[PBEsol] Bi2SeTe2, 2D sheet: valence band maximum below the vacuum level = 5.42 eV
[LDA] WMoSeTe3, 2D sheet (remark: doubtful): valence band maximum below the vacuum level = 5.28 eV
[PBE] InSbTe2Se, 2D sheet, using the BiSbTe2Se cell parameters (remark: doubtful): valence band maximum below the vacuum level = 5.57 eV
[PBE+D3] CdPbO2, 2D sheet, ε_biax = -1% in plane (remark: doubtful): valence band maximum below the vacuum level = 3.98 eV